First-principles data

crystal & symmetry & case & method & remark & result \\
\hline
Zr$_{3}$SeS$_{5}$ & No. 146 & -0.5% (0001) biaxial strain & PET-OMAD-S+D3(BJ) (machine-learned potential) & - & E$_{strained}$ − E$_{unstrained}$ 0.482 meV/atom; average of the two in-plane principal stresses (tension taken as positive) -0.757 GPa \\
CaBi2S3O & Cm & - & DD-RSH-CAM & - & calculated E$_{g}$ (direct) 2.304 eV \\
NbV$_{2}$Zn$_{3}$ & No. 12 & lattice fixed to that of NbV$_{2}$Al$_{3}$ & HISS & - & D(E) averaged from about 0.2 eV below to about 0.2 eV above E$_{F}$ 0.460 states/eV per atom \\
Zn$_{3}$SnS$_{2}$Se$_{2}$ & No. 65 & - & PET-MAD-S 1.6 (machine-learned potential) & - & cell volume per atom 19.5 A^3/atom \\
Cu$_{2}$CaGeTe$_{4}$ & No. 121 & - & r2SCAN & - & m$_{e}$* 0.52 m_e \\
Cd2AlBiO6 & R3 & - & MACE-MPA-0 (machine-learned potential) & - & stiffness matrix element C44 24.55 GPa; Poisson's ratio (Hill) 0.353; longitudinal sound velocity v$_{l}$ (polycrystalline) 5.034 km/s; isotropic aggregate V$_{S}$ 2.401 km/s; θ$_{D}$ from the mean sound velocity 342.9 K \\
Cs$_{3}$KTe$_{2}$ & No. 115 & - & r2SCAN & - & m$_{e}$* 0.33 m_e \\
Ba$_{2}$Sc$_{2}$O$_{5}$ & No. 123 & at a pressure of 3 GPa & r2SCAN & - & cell volume per atom 15.3 A^3/atom \\
Lu$_{4}$SnN$_{2}$S & No. 187 & - & AM05 & - & calculated energy band gap 0.00 eV \\
Al$_{2}$B$_{3}$N$_{5}$ & No. 160 & - & r2SCAN & - & min. optical phonon freq. at Γ (imag. as negative) 152.2 1/cm; average lattice thermal conductivity at 300 K 73.92 W m-1 K-1; lattice thermal conductivity κ$_{⊥}$ (normal to c) at 300 K 89.11 W m-1 K-1; average κ$_{L}$ at 300 K (isotopically pure) 76.76 W m-1 K-1 \\
Be$_{2}$CuAlTe$_{4}$ & No. 121 & - & PET-OMat-S (machine-learned potential) & - & enthalpy of formation -0.35 eV/atom \\
Ba$_{3}$PtO$_{4}$ & No. 139 & -0.5% (001) biaxial strain & PET-OMat-S+D3(BJ) (machine-learned potential) & - & min. optical phonon freq. at Γ (imag. as negative) 35.84 1/cm \\
MgZnO$_{2}$ & No. 65 & -1.5% (001) biaxial strain & r2SCAN & - & cell volume per atom 12.2 A^3/atom \\
Sc3GaAlN5 & I4mm & - & PBEsol & - & enthalpy of formation -1.44 eV/atom \\
Zr3Si4C7 & R3m & - & PBEsol & - & cell volume per atom 12.7 A^3/atom \\
SnSi$_{3}$ & No. 115 & at a pressure of 2 GPa & HSE12 & - & calculated energy band gap 0.90 eV \\
La$_{2}$ZnHfO$_{6}$ & No. 148 & - & r2SCAN & - & cell volume per atom 13.2 A^3/atom \\
Cs$_{2}$SnCl$_{5}$I & No. 107 & - & PBEsol+D3 & - & m$_{e}$* 0.43 m_e \\
Nb$_{2}$Se & No. 129 & - & HSE06+D3(BJ) & - & enthalpy of formation -0.67 eV/atom \\
VMnGa & I4mm & +1.5% uniaxial strain along [001], other dimensions held & PET-OMat-S (machine-learned potential) & without LO-TO splitting & maximum zone-center phonon frequency (no LO-TO splitting) 305 1/cm \\
ScSeH & No. 187 & - & PBEsol & without LO-TO splitting & maximum zone-center phonon frequency (no LO-TO splitting) 1061 1/cm \\
CdZn$_{4}$S$_{4}$Se & No. 160 & - & HSE06 & - & calculated E$_{g}$ (direct) 1.819 eV \\
Ti$_{3}$ReNi$_{2}$ & No. 123 & - & r²SCAN+rVV10 & - & D(E) averaged from about 0.2 eV below to about 0.2 eV above E$_{F}$ 1.018 states/eV per atom \\
Ti$_{2}$Ag & No. 139 & - & WC & - & min. optical phonon freq. at Γ (imag. as negative) 135.0 1/cm \\